Calculated properties

r2SCAN with HSE06 band edges run on tetragonal Tb2Ti2O5S2 (I4/mmm, no. 139), vacant oxygen site (VO), site 8g at 0 0.5 0.1, in the growth that favours it most (remark: further charges may be stable) finished: defect formation energy at mid-gap = 0.42 eV
r2SCAN with HSE06 band edges run on beta-Si3N4, indium dopant on a silicon site (InSi) (remark: further charges may be stable) finished: full width at half maximum of the emission band at room temperature for electron capture at charge 0 = 0.64 eV
DD-RSH-CAM run on beta-Zn2P2O7 (C2/m), interstitial O (remark: further charges may be stable) finished: charge-state transition level (0/2-) referenced to the VBM = 3.86 eV, charge-state transition level (0/2-) under the CBM = 4.39 eV
r2SCAN with HSE06 band edges run on orthorhombic FeS2, oxygen dopant on a sulfur site (OS) finished: zero-phonon transition energy for hole capture by the q = -1 defect = 1.74 eV, E_rel (h⁺ capture at q = -1) = 0.46 eV, mean energy of the phonons coupled to hole capture by a centre of charge -1 = 23 meV, lower bound on the electron–phonon coupling strength (Huang–Rhys S) for hole capture at defect charge -1 = 20.2, classical barrier for nonradiative hole capture in charge state -1 = 0.90 eV, Eem (radiative h⁺ capture, initial charge -1) = 1.28 eV
r²SCAN run on rhombohedral Ca2Hf7O16(01-12) slab (R-3, no. 148), outermost layer O, subsurface O, O, Hf and Ca finished: surface energy σ = 1.73 J/m2
RPA+ on HSE06's orbitals run on SrO, Sr migration by the vacancy mechanism, rock-salt, charge -2 (remark: not checked against measurements) finished: migration energy for a nearest-neighbour jump of 3.65 Å = 1.93 eV
r²SCAN run on Rb2Li2SiO4 (P-1), self-trapped hole finished: polaron self-trapping energy = 0.89 eV, level position above the VBM = 2.26 eV, lattice distortion energy = 1.37 eV
HSE06 run on orthorhombic Cd3TeS2 (Fdd2, no. 43), terbium dopant on a cadmium site (TbCd), site 16b at 0.0 0.24 0 (remark: 4f levels left out) finished: charge-state transition level (+/0) referenced to the VBM = 1.65 eV, charge-state transition level (+/0) under the CBM = 0.02 eV